First-principles data

Calculations on the Ru<sub>Ti</sub> defect in rutile (TiO<sub>2</sub>) (charge +1, spin 3/2, about D2h symmetry, nucleus: Ru with 6 O at 1.92 to 1.96 Å, part of the defect and with the most spin) with hybrid DFT (HSE06) (remark: transition-metal guests' couplings missed their lab check; the orbital term is left out, and may be large) yield a smallest-magnitude principal value of the ¹⁰¹Ru hyperfine tensor of 67.2 MHz, a principal ¹⁰¹Ru hyperfine coupling constant (intermediate in magnitude) of 68.5 MHz, a ¹⁰¹Ru A-tensor eigenvalue with the largest absolute value of 70.9 MHz and an A<sub>iso</sub> core-polarization term for ¹⁰¹Ru of 20.5 MHz.